LDA gives In3GaN4 [Cm] a lattice constant a of 12.57 Å, a lattice constant b of 3.412 Å, a lattice constant c of 5.928 Å, a density of 6.951 g/cm³, a mean distance to the nearest neighbour of 2.032 Å and a β of the conventional cell of 117.9 °.